Calculated properties

Formula  Space group  System  Method  Remark  Result
H-type La₂Si₂O₇  #2  Oᵢ  r2SCAN with HSE06 band edges  -  transition level above valence band (+2/+1) 0.50 eV; transition level below conduction band (+2/+1) 6.34 eV; transition level above valence band (+1/0) 1.23 eV; transition level below conduction band (+1/0) 5.61 eV; transition level above valence band (0/-2) 2.49 eV; transition level below conduction band (0/-2) 4.35 eV
Mg2GeO4  Pnma  interstitial H  DD-RSH-CAM  -  transition level above valence band (+1/-1) 5.90 eV; transition level below conduction band (+1/-1) 1.72 eV
CaCuP  #194  Va_P  r2SCAN with HSE06 band edges  further charges may be stable  transition level above valence band (+1/0) 0.38 eV; transition level below conduction band (+1/0) 0.03 eV
ZnIn2TeSe3  P1  (001) surface, ending in half a plane of In over Te, from the bulk band edges  HSE06  -  ionization potential 5.69 eV
LaMnTeO6  C2/c  (011) surface, ending in 2 O over 2 O and MnTe  r2SCAN+U  -  calculated gap at face 1.34 eV
CuZn₃InS₅  #1  Zn_Cu, Wyck. 1a, frac. coords. 0.5 0.87 0.4  HSE06  further charges may be stable  transition level above valence band (+1/0) 2.14 eV; transition level below conduction band (+1/0) 0.03 eV
C₆H₄CuN₆O₂  #11  -  r2SCAN+rVV10  -  exfoliation energy 19.3 meV/Å²; exfoliation energy 38 meV/atom; layer step in vacuum level 0.89 eV; layer thickness between outermost nuclei 4.72 Å
zircon-type HfSiO₄  -  Asᵢ  DD-RSH-CAM  -  transition level above valence band (+5/+3) 3.20 eV; transition level below conduction band (+5/+3) 5.71 eV; transition level above valence band (+3/+1) 4.46 eV; transition level below conduction band (+3/+1) 4.45 eV; transition level above valence band (+1/0) 5.28 eV; transition level below conduction band (+1/0) 3.64 eV
(1 1 1) cubic double perovskite Ba₂CaOsO₆ surface  -  a half layer of Ca termination above Ba  r2SCAN  -  tensile surface stress averaged over directions 0.9 N/m
monoclinic ZrO₂  -  migration of the Ge_Zr–Va_Zr pair, charge state -4  RPA+ on HSE06's orbitals  this method missed its lab check  migration barrier (along [0 0 1]) 2.74 eV
ZnO  -  Al_Zn-Si_Zn  HSE06  shallow levels aren't counted  only stable charge 3 e
(1 0 0) Cd₂Sn₂Sb₃P surface  #5  a half layer of Sb termination above Sn  r2SCAN+rVV10  -  tensile surface stress averaged over directions 1.0 N/m
BiInS₃  #11  self-trapped electron polaron  r2SCAN+rVV10  no self-trapped carrier was found  trapping energy 0.00 eV
hexagonal ZnTe  #186  Ho_Zn  r2SCAN+rVV10 with HSE06 band edges  -  emission width at 300 K (hole capture at charge -3) 0.36 eV
inverse spinel MgGa₂O₄  #74  Al_Mg  HSE06  -  transition level above valence band (+1/0) 4.51 eV; transition level below conduction band (+1/0) 0.04 eV
(1 0 0) Y₂OS₂ surface  #14  S termination above Y, from the bulk band edges  HSE06  -  electron affinity 2.08 eV